PBE0-D3(BJ)//ωB97X-D3(BJ) predicts that the gas-phase dissociative electron attachment e⁻ + EtSH → CH2SH + CH3⁻ (parent molecule: ethanethiol) (remark: not checked against measurements) has a minimum energy thermochemically required for the reaction at 0 K of 3.52 eV.
CCSD(T)//ωB97X-D3(BJ) gives OH⁻ formation via Be atom loss upon electron attachment to gas-phase Be(OH) (remark: not checked against measurements) a minimum energy thermochemically required for the reaction at 0 K of 2.72 eV.
ωB97M-V//ωB97X-D3(BJ) predicts that dissociative electron attachment to gas-phase InH₃(PH₃) producing InH₃⁻ and PH₃ (remark: not checked against measurements) has a minimum energy thermochemically required for the reaction at 0 K of -0.15 eV.
PBE0-D3(BJ)//ωB97X-D3(BJ) predicts that the gas-phase ion-pair formation e⁻ + Ru(EtCp)Me(CO)2 → Ru(EtCp)Me(CO)⁻ + CO⁺ + e⁻ (remark: not checked against measurements) has a minimum energy thermochemically required for the reaction at 0 K of 14.92 eV.
B2GP-PLYP-D3(BJ)//ωB97X-D3(BJ) predicts that the gas-phase dipolar dissociation e⁻ + RhCl(CO)₃ → RhCl(CO)₂⁻ + CO⁺ + e⁻ (remark: not checked against measurements) has a minimum energy thermochemically required for the reaction at 0 K of 12.97 eV.
ωB97M-V//ωB97X-D3(BJ) predicts that fragmentation of a free TaCl molecule into atomic tantalum and the Cl⁻ anion upon electron capture (remark: not checked against measurements; a ground state's spin is unsure; an atom's spin-orbit lowering may be too small) has a minimum energy thermochemically required for the reaction at 0 K of 0.70 eV.
PBE0-D3(BJ)//ωB97X-D3(BJ) gives the gas-phase dissociative ionization e⁻ + GeH(vinyl) → GeH⁺ + C2H3 + 2 e⁻ (remark: not checked against measurements) a minimum energy thermochemically required for the reaction at 0 K of 10.94 eV.
B2GP-PLYP-D3(BJ)//ωB97X-D3(BJ) predicts that the gas-phase dissociative ionization e⁻ + GaMe2(NEt2) → GaMe(NEt2)⁺ + CH3 + 2 e⁻ (remark: not checked against measurements) has a minimum energy thermochemically required for the reaction at 0 K of 8.86 eV.